According to r²SCAN, VTa<sub>2</sub>C<sub>3</sub> (space group C2/m) (atomic ordering with Immm symmetry) has an average DOS within approximately ±0.4 eV of the Fermi level of 0.439 states/eV per atom. At the DFT-LDA level, AlB<sub>2</sub>As<sub>3</sub> (space group P-6m2) shows an average DOS within approximately ±0.4 eV of the Fermi level of 0.262 states/eV per atom.